Simulation summary

Within r2SCAN molecular dynamics, the recoil ejection of HfF3 from the surface of initially bare amorphous HfO2, then modified (added HF: 15.1 per nm²) (kick along the outward normal to the group HfF3 as a whole, which has 3 Hf-F bonds to the surface and whose Hf lies 1.54 Å below the highest atom, 1.19 nm² cell at 0 K, one trajectory after a recoil of 14.88 eV) (remark: may be off, as the trajectory didn't conserve energy well; a learned potential made the glass) is found to have an emission angle θ with respect to the surface normal as the HfF5 comes clear of 11 °, a tangential translational energy of the HfF5 fragment as it breaks free of the surface of 0.21 eV, an E_kin (rot. + vib.) of the outgoing HfF5 as it escapes the surface of 2.18 eV, an E_k(slab) when the HfF5 gets clear of the surface of 0.83 eV and a maximum atomic displacement in the slab as the HfF5 clears the surface of 1.81 angstrom.
A Cl atom (bonded to W; Cl-W 2.29 Å) of intact adsorbed WCl5 on Mo(110) surface with a 1/2 ML (2×1) oxygen overlayer in threefold sites (0.89 nm⁻² coverage) was studied in r2SCAN on r2SCAN+rVV10 geometries (remark: partly dissociated, with a bond stretched by over 18%; at best metastable, as a reacted form is lower), where its ground-state Bader charge of Cl equals -0.48 e.
Within RPBE ΔSCF on r2SCAN+rVV10 geometries, a C atom (in C4H12N2Ti; bonded to 3 H and N; C-N 1.45 Å) of the adsorbed product of the step Ti(NMe2)3* → Ti(NMe2)2* + NMe2* (earlier: Ti(NMe2)4 dissociates at its bond to NMe2) on bare Cu(111) (coverage 1.14 per nm²) (remark: its lab check passed, but had no case like this; the product may have lower forms) is found to have a C 1s core-level binding energy relative to E_F (calibrated against one experimental peak) of 285.94 eV.
one Au atom adsorbed on Si(111) with each topmost Si atom capped by a single F was studied in rev-vdW-DF2 (remark: the same calculation in r2SCAN+rVV10 missed its lab check on metal adatoms; the adatom is metastable, as it's lower once it enters or rearranges the surface; an idealized termination), where its E_ad, free-atom reference (negative for exothermic adsorption) equals -0.950 eV.